{"compound": "Y₂CaO₂(100) surface", "space_group": "I4/mmm, no. 139", "system": "thickness t = 3.9 Å", "method": "SevenNet-0 (machine-learned potential)", "surface energy [J m-2]": 0.60}
{"compound": "Sc3Ir2Co", "space_group": "P-3m1", "system": "(10-10) surface, 3.9 Å film", "method": "HISS", "remark": "doubtful: it includes the strain energy of another functional's geometry", "surface energy [J m-2]": 2.24}
{"compound": "Zr₂S₃(010) surface", "space_group": "C2/m, no. 12", "system": "thickness t = 5.4 Å", "method": "SevenNet-l3i5 (machine-learned potential)", "surface energy [J m-2]": 0.55}
{"compound": "Al₃CuPt₄(100) surface", "space_group": "Fmmm, no. 69", "system": "thickness t = 7.9 Å", "method": "PET-OMAD-S (machine-learned potential)", "surface energy [J m-2]": 1.73}
{"compound": "GaNiV(110) surface", "space_group": "I4mm, no. 107", "system": "thickness t = 7.5 Å", "method": "LDA", "remark": "doubtful: it includes the strain energy of another functional's geometry", "surface energy [J m-2]": 2.32}
{"compound": "Ru₂WSi(110) surface", "space_group": "P4/mmm, no. 123", "system": "thickness t = 8.1 Å", "method": "PBEsol", "surface energy [J m-2]": 2.83}
{"compound": "HfCoGe", "space_group": "Pnma", "system": "(100) surface, 12.8 Å film", "method": "MACE-MPA-0 (machine-learned potential)", "surface energy [J m-2]": 2.19}
{"compound": "Ni₂Co₃Ir(11-20) surface", "space_group": "P3m1, no. 156", "system": "thickness t = 3.8 Å", "method": "r2SCAN", "remark": "doubtful: it includes the strain energy of another functional's geometry", "surface energy [J m-2]": 2.49}
{"compound": "RbK2OsO4", "space_group": "I-4m2", "system": "(100) surface, 9.5 Å film", "method": "HSE06", "remark": "doubtful: it includes the strain energy of another functional's geometry", "surface energy [J m-2]": 0.35}
{"compound": "Sn₄RhLa₂(010) surface", "space_group": "Amm2, no. 38", "system": "thickness t = 6.9 Å", "method": "optB88-vdW", "remark": "doubtful: it includes the strain energy of another functional's geometry", "surface energy [J m-2]": 1.04}
{"compound": "Fe₃Ta₂La(110) surface", "space_group": "P4/mmm, no. 123", "system": "thickness t = 10.7 Å", "method": "HSE06", "remark": "doubtful: it includes the strain energy of another functional's geometry", "surface energy [J m-2]": -0.06}
{"compound": "InHBr(110) surface", "space_group": "C2/m, no. 12", "system": "thickness t = 12.7 Å", "method": "TM", "remark": "doubtful: it includes the strain energy of another functional's geometry", "surface energy [J m-2]": 0.14}
{"compound": "Y₂SSe₂(010) surface", "space_group": "Immm, no. 71", "system": "thickness t = 8.4 Å", "method": "PET-OMat-S (machine-learned potential)", "surface energy [J m-2]": 0.38}
{"compound": "K₃F₂Br(100) surface", "space_group": "Immm, no. 71", "system": "thickness t = 12.8 Å", "method": "PET-MAD-S 1.6 (machine-learned potential)", "surface energy [J m-2]": 0.33}
{"compound": "ordered PdGe₀.₅Si₀.₅(100) surface", "space_group": "P2₁, no. 4", "system": "thickness t = 14.8 Å", "method": "r2SCAN+rVV10", "remark": "doubtful: it includes the strain energy of another functional's geometry", "surface energy [J m-2]": 0.92}
{"compound": "Ru₄Zr₅Sc(101) surface", "space_group": "P4/mmm, no. 123", "system": "thickness t = 12.7 Å", "method": "PBEsol", "surface energy [J m-2]": 2.34}
{"compound": "Y2SiSe", "space_group": "I41/amd", "system": "(101) surface, 10.3 Å film", "method": "LDA", "remark": "doubtful: it includes the strain energy of another functional's geometry", "surface energy [J m-2]": 1.09}
{"compound": "La4CoTe2", "space_group": "I4/mmm", "system": "(100) surface, 12.1 Å film", "method": "HSE06", "remark": "doubtful: it includes the strain energy of another functional's geometry", "surface energy [J m-2]": 0.54}
{"compound": "Ga₂Pt₂Rh(0001) surface", "space_group": "P-3m1, no. 164", "system": "thickness t = 10.4 Å", "method": "PET-OMat-S (machine-learned potential)", "surface energy [J m-2]": 1.17}
{"compound": "MoW₂Ta(110) surface", "space_group": "Fm-3m, no. 225", "system": "thickness t = 4.5 Å", "method": "r2SCAN", "surface energy [J m-2]": 3.15}
{"compound": "ilmenite SnZnO₃(0001) surface", "system": "thickness t = 14.0 Å", "method": "PBEsol", "surface energy [J m-2]": 0.46}
{"compound": "NiPt₃Co₂(0001) surface", "space_group": "P-3m1, no. 164", "system": "thickness t = 12.9 Å", "method": "PBEsol", "surface energy [J m-2]": 1.50}
{"compound": "Hf₂BN(001) surface", "space_group": "Cmcm, no. 63", "system": "thickness t = 9.5 Å", "method": "r2SCAN+SOC", "remark": "doubtful: it includes the strain energy of another functional's geometry", "surface energy [J m-2]": 2.72}
{"compound": "Gd2CuO4", "space_group": "I4/mmm", "system": "(100) surface, 3.9 Å film", "method": "PBEsol", "surface energy [J m-2]": 1.18}
{"compound": "Ca8Rh", "space_group": "Fm-3m", "system": "(111) surface, 19.1 Å film", "method": "r2SCAN+SOC", "surface energy [J m-2]": 0.42}
{"compound": "Zr₃HfCN₃(110) surface", "space_group": "P4mm, no. 99", "system": "thickness t = 9.1 Å", "method": "r2SCAN", "surface energy [J m-2]": 1.58}
{"compound": "AlCuRu₄Mo₂(11-20) surface", "space_group": "R-3m, no. 166", "system": "thickness t = 6.4 Å", "method": "PBEsol", "surface energy [J m-2]": 2.76}
{"compound": "Mo₂Sb₃(100) surface", "space_group": "C2/m, no. 12", "system": "thickness t = 5.9 Å", "method": "HSE06", "remark": "doubtful: it includes the strain energy of another functional's geometry", "surface energy [J m-2]": 0.68}
{"compound": "Mo₂V(001) surface", "space_group": "C2/m, no. 12", "system": "thickness t = 17.4 Å", "method": "r2SCAN+rVV10", "surface energy [J m-2]": 3.32}
{"compound": "Ti2RuAl3", "space_group": "P63/mmc", "system": "(10-10) surface, 8.8 Å film", "method": "HISS+SOC", "remark": "doubtful: it includes the strain energy of another functional's geometry", "surface energy [J m-2]": 1.82}
{"compound": "HfBaAs₂(11-20) surface", "space_group": "P6₃/mmc, no. 194", "system": "thickness t = 10.0 Å", "method": "r2SCAN", "surface energy [J m-2]": 0.84}
{"compound": "AgBaSi(11-20) surface", "space_group": "P6₃/mmc, no. 194", "system": "thickness t = 8.7 Å", "method": "PET-OMAD-S (machine-learned potential)", "surface energy [J m-2]": 0.76}